Calculated properties

1. ordered Sc0.75In0.25N (P4/mmm), uniaxial [001] strain of +0.5%: MACE-MPA-0 (machine-learned potential) atomic volume 11.9 Å³ per atom
2. NiInSn (Ima2): HSE12s near-Fermi-level density of states (DOS, window half-width ≈ 0.4 eV) 0.334 states/eV per atom
3. ordered Sc0.5Ga0.25Al0.25N (P3m1): DFT-PBEsol me* 0.29 mₑ
4. ScIn2S4Br (C2/m): PET-MAD-S 1.6 (machine-learned potential) (remark: without LO-TO splitting) highest optical phonon frequency at Γ 316 cm-1
5. zinc titanium nitride (I-42d): PET-OMAD-S (machine-learned potential) lowest Γ-point phonon frequency excluding acoustic modes (imaginary reported as negative) 149.5 cm-1
6. IrNi (P4/mmm): PET-OMat-S (machine-learned potential) ΔEf 0.04 eV atom⁻¹
7. Bi4Sb2S3 (P-3m1), +2.25% biaxial strain in (0001), no Poisson relaxation: r2SCAN+D3(BJ) E(ε) − E(0) 10.80 meV/atom, mean biaxial stress (tension positive) 2.575 GPa
8. ordered Si0.25Ge0.75 (I-42d): DFT-HSE06 ΔEf 0.01 eV atom⁻¹